Calculated properties

PBEsol gives Pb2HfSiO8 (space group I-4m2, no. 119) a hole effective mass m_h* harmonically averaged over directions of 3.831 m_e, an elastic stiffness coefficient c11 of 242.5 GPa, an elastic stiffness coefficient c12 of 69.70 GPa, an elastic stiffness coefficient c13 of 110.4 GPa and an elastic stiffness coefficient c33 of 357.2 GPa.